* LiH3F3(PF6) in R3: r2SCAN V/N 10.9 A^3/atom
* Cs<sub>2</sub>Cd<sub>3</sub>Te<sub>4</sub> in P4<sub>2</sub>/mcm: HSE06 theoretical energy gap 2.08 eV [expt.: Cs2Cd3Te4 (phase not stated): band gap 2.5 eV]
* TiTa2Os2 in I4/mmm: PBE mass per unit volume 16.31 g/cm3, signed distance to the hull of all other phases (positive above) 22 meV/atom, cohesive energy 8.13 eV/atom, DOS(E<sub>F</sub>) 0.49 per eV per atom
* KAuTe<sub>2</sub> in P4/mbm: HSE06 theoretical energy gap 1.21 eV
* tungsten trifluoride in Pm-3m: HSE06+D3 V/N 17.0 A^3/atom
* BaHgIn in Pnma: r2SCAN theoretical energy gap 0.00 eV
* Na<sub>3</sub>PtAu<sub>2</sub> in Cmcm: r2SCAN mass per unit volume 8.91 g/cm3, cohesive energy 2.97 eV/atom, DOS(E<sub>F</sub>) 0.256 per eV per atom
* BaCdSi in P-6m2: r2SCAN signed distance to the hull of all other phases (positive above) 21 meV/atom, DOS(E<sub>F</sub>) 0.27 per eV per atom
* MnNbSbO<sub>6</sub> in P312: r2SCAN+U V/N 12.2 A^3/atom
* Cr<sub>3</sub>RhN in Pm-3m: LDA E<sub>form</sub> -0.41 eV/atom
* Ca<sub>4</sub>MgCdSb<sub>4</sub> in Cm: r2SCAN+rVV10 net magnetic moment μ 0.00 Bohr magnetons per atom
* NaYHg<sub>2</sub>O<sub>4</sub> in C2/m: r2SCAN modulus of rigidity 23 GPa, elastic modulus (E) 60 GPa
* CsTaS<sub>3</sub> in Cmc2<sub>1</sub>: r2SCAN+rVV10 E<sub>form</sub> -1.37 eV/atom
* LaPtGe in I41md: PBE theoretical energy gap 0.00 eV [expt.: band gap 0 eV (tI12 (LaPtSi type), a metal, no gap)]
* SrGaGe in P63mc: r2SCAN E<sub>form</sub> -0.63 eV/atom
* yttrium nickel borocarbide in I4/mmm: r2SCAN net magnetic moment μ 0.00 Bohr magnetons per atom
* RbCr<sub>5</sub>Te<sub>4</sub>Se<sub>4</sub> in C2/m: r2SCAN V/N 25.3 A^3/atom
* Cs<sub>2</sub>Pt(CN)<sub>6</sub> in Fm-3m: r2SCAN+rVV10 mass per unit volume 3.13 g/cm3, signed distance to the hull of all other phases (positive above) 316 meV/atom, cohesive energy 5.42 eV/atom
* calcium nitride fluoride in I4<sub>1</sub>/amd, compare: mixture: PBEsol GGA-PBEsol atomic volume 15.01 A^3/atom, formation energy calculated with the PBEsol functional -2.109 eV/atom
* BaNdCuSe<sub>3</sub> in Cmcm: PBE E<sub>form</sub> -1.58 eV/atom
* MgTiN<sub>2</sub> in R-3m: HSE06 V/N 9.7 A^3/atom
* Zn<sub>4</sub>MnSe<sub>5</sub> in Cm: HSE06 theoretical E<sub>g</sub> (direct) 2.53 eV
* CoFeSiO<sub>4</sub> in Imma: r2SCAN+U mass per unit volume 4.98 g/cm3, signed distance to the hull of all other phases (positive above) 15 meV/atom
* Ni<sub>4</sub>GaAs in Pmn2<sub>1</sub>: r2SCAN mass per unit volume 9.02 g/cm3, signed distance to the hull of all other phases (positive above) 40 meV/atom, cohesive energy 4.31 eV/atom, DOS(E<sub>F</sub>) 0.56 per eV per atom
* Ca<sub>2</sub>ZnN<sub>2</sub> in I4/mmm: r2SCAN mass per unit volume 3.61 g/cm3, signed distance to the hull of all other phases (positive above) -120 meV/atom, cohesive energy 3.91 eV/atom
* PrNiTeO<sub>6</sub> in P2<sub>1</sub>/c: r2SCAN mass per unit volume 6.12 g/cm3, signed distance to the hull of all other phases (positive above) -33 meV/atom
* zinc-blende HgSe in F-43m: r2SCAN E<sub>form</sub> -0.26 eV/atom [expt.: formation enthalpy -58.6 kJ/mol (sphalerite)]
* Zr<sub>2</sub>GeO<sub>6</sub> in P-1: PBE V/N 11.5 A^3/atom
* EuGa<sub>2</sub>Te<sub>4</sub> in I422: PBE mass per unit volume 5.82 g/cm3, cohesive energy 3.12 eV/atom, DOS(E<sub>F</sub>) 0.33 per eV per atom
* CuNi<sub>4</sub>O<sub>5</sub> in C2/m: r2SCAN+rVV10 V/N 9.1 A^3/atom
* FeV<sub>2</sub>O<sub>6</sub> in Pnnm: r2SCAN net magnetic moment μ 0.44 Bohr magnetons per atom
* Sr2FeO3F in P4/nmm: r2SCAN linear response, mean field T_N^MFA (linear response) 887 K